[DFT-r2SCAN] D019 Zr₃Al, (0001) slab, 7.5 Å film: workfunction = 3.92 eV
[DFT-PBEsol] monoclinic NaOH, (010) slab, 8.4 Å film: CBM depth below vacuum = 1.50 eV
[DFT-PBE] TiSSe, sheet (remark: doubtful): workfunction = 5.40 eV
[DFT-PBEsol] SnC in P6₃mc, hexagonal, neutral native C interstitial (Cᵢ), 36-atom cell (remark: doubtful: the moment doesn't fit the electron count, so bands are partly filled on this k-mesh): M_tot per cell = 1.815 Bohr magnetons, maximum local spin moment = 0.184 Bohr magnetons
[PBE0] wurtzite LiBr, neutral Li vacancy (V_Li), 36-atom cell: theoretical energy gap between occupied and unoccupied states = 0.000 eV, M_tot per cell = 1 Bohr magnetons, maximum local spin moment = 0.202 Bohr magnetons
[DFT-r2SCAN] TiNbC₂ in R-3m, rhombohedral, (11-20) slab, 4.6 Å film (remark: doubtful: it includes the strain energy of another functional's geometry): surface energy per unit area = 3.65 J m-2
[AM05] InAlPAs in Pm, neutral Al vacancy (site 2 of 3), 24-atom cell: theoretical widest gap in the density of states around E_F = 0.433 eV, theoretical energy gap between occupied and unoccupied states = 0.000 eV
[DFT (LDA)] TiSi, (100) film, about 7 Å thick: workfunction = 4.14 eV
[GW (G0W0@PBE)] HfSeS in C2/m, monoclinic: theoretical E_g = 1.26 eV
[PET-OMAD-S (machine-learned potential)] WNbS₂Se₂ in P3m1, trigonal, neutral S on the Se site (S_Se) (next to 3 Nb), 24-atom cell, from the pure elements (remark: doubtful: it includes the strain energy of another functional's geometry): defect formation energy = -0.45 eV
[DFT-PBE] Cd2SSe in P3m1, As substituting for Se, under -2.4% of biaxial strain in the (0001) plane, 11.1% As: lattice parameter a = 4.188 Å, unit-cell parameter c = 7.169 Å, mean dopant-site bond length (CN = 4) = 2.601 Å, change in cell volume per atom = 0.263 %
[Stillinger-Weber (force field)] Hg3SeTe2 in I-4m2: average volume per atom = 31.8 Å3/atom
[LAK] TaSn3Se8 in P2/m, neutral Ta-on-Sn antisite (site 1 of 2), 24-atom cell: D(E) averaged from about 0.4 eV below to about 0.4 eV above E_F = 0.261 states/eV per atom
[DFT (LDA)] MgHgS₂ in R3m, rhombohedral, Ga at the Hg position (Ga_Hg), under +1.5% of biaxial strain in the (0001) plane ({111} on the underlying cubic axes), 1 in 7: substitution energy = -0.57 eV
[DFT-r2SCAN] YScTa₂O₈ in P2, monoclinic: E_form = -3.54 eV atom⁻¹
[DFT (LDA)] ZnGePAs in R3m, rhombohedral, (11-20) slab, 7.8 Å film (remark: doubtful: it includes the strain energy of another functional's geometry): surface energy per unit area = 0.81 J m-2
[revPBE] LiRuN in P6₃mc, hexagonal, Mn at the Ru position (Mn_Ru), under +1.6% of biaxial strain in the (0001) plane (on the ordered crystal's own axes), 1 in 8 (remark: doubtful): theoretical energy gap between occupied and unoccupied states = 0.000 eV
[DFT-r2SCAN] Mo₂CuAl₅ in P4/mmm, tetragonal, Hg at the Al position (Hg_Al) (next to 6 Al, 2 Cu and 4 Mo), 10% Hg (remark: doubtful): D(E) averaged from about 0.4 eV below to about 0.4 eV above E_F = 0.256 states/eV per atom
[DFT-PBEsol] ThAgPO, (100) film, about 8 Å thick (on the ordered crystal's own axes), with Sn for the outermost Th: D(E) averaged from about 0.2 eV below to about 0.2 eV above E_F = 0.608 states/eV per atom
[DFT-PBE] RhCoAl₂ in P4/mmm, tetragonal: single-crystal elastic constant C12 = 128.9 GPa, single-crystal elastic constant C13 = 125.2 GPa, single-crystal elastic constant C33 = 318.6 GPa, single-crystal elastic constant C44 = 122.0 GPa, maximum local spin moment = 0.322 Bohr magnetons, Poisson's ratio (Voigt–Reuss–Hill average) = 0.257
[rev-vdW-DF2] LiSbTe2 in P-421m, (100) surface, 11.0 Å film: ionization potential = 5.05 eV
[r2SCAN+rVV10] ZrSnS4 in P2/m, sheet, 3 layers: ionization potential = 6.86 eV
[DFT-PBE] KSn2AsBr2 in P-6m2, (11-20) surface, 8.3 Å film: CBM depth below vacuum = 3.50 eV
[DFT-PBEsol] HfSiO4 in F-43m, (110) surface, 11.7 Å film (remark: doubtful: it includes the strain energy of another functional's geometry): surface energy per unit area = 1.58 J m-2
[DFT-r2SCAN] InGaAl₂P₄ in Cm, monoclinic, (010) slab, 9.8 Å film: CBM depth below vacuum = 4.43 eV
[DFT-PBEsol] MoTiC₂ in P-6m2, hexagonal, (11-20) slab, 3.6 Å film: nearest-neighbor distance averaged over all atoms = 1.984 Å, z_max − z_min of the slab's atomic positions = 2.111 Å, shortest nearest-neighbor distance = 1.931 Å
[r2SCAN0] Cd₂HgZn₂S₅ in R3m, rhombohedral: theoretical widest gap in the density of states around E_F = 2.428 eV, theoretical energy gap between occupied and unoccupied states = 2.428 eV
[PBE+D3] Zn4SeS3 in P-43m: average volume per atom = 20.2 Å3/atom
[DFT-PBEsol] InAs, (110) film, about 9 Å thick, with Sb for the outermost As: ionization potential = 4.47 eV
[DFT-PBEsol] Ti₂CN in R-3m, rhombohedral, neutral N on the C site (N_C), 28-atom cell, from the pure elements: defect formation energy = -1.95 eV
[DFT-r2SCAN] FeCoPtNi in P4mm, tetragonal, (110) slab, 7.3 Å film (remark: doubtful: it includes the strain energy of another functional's geometry): surface energy per unit area = 2.14 J m-2
[DFT-PBE] calcite-type FeBO₃, Mg at the Fe position (Mg_Fe), 1 in 8 (remark: doubtful): theoretical widest gap in the density of states around E_F = 0.559 eV, theoretical energy gap between occupied and unoccupied states = 0.000 eV